| Formula | Symmetry | Case | Method | Result |
|---|---|---|---|---|
| tetragonal VIr | - | - | r²SCAN | electronic density of states near the Fermi level (within about 0.4 eV) 1.021 states/eV per atom |
| Si1 Te2 | C2/c, No. 15 | Nb<sub>Si</sub> defect, 1 in 12 | vdW-DF2 | total spin moment m<sub>s</sub> of the cell 0.978 μB; maximum atom-resolved spin moment 0.584 μB |
| Ta<sub>3</sub>NbC (tantalum niobium carbide) | C2/m, No. 12 | (110) slab, 9.4 Å film | HSE | work function φ 3.4 eV |
| Sc<sub>2</sub>Pt<sub>4</sub>AlSi<sub>3</sub> (scandium platinum aluminum silicide) | P-4m2, No. 115 | Ge<sub>Si</sub> defect (8-fold site), 1 in 12 | r²SCAN | substitutional energy 0.5 eV |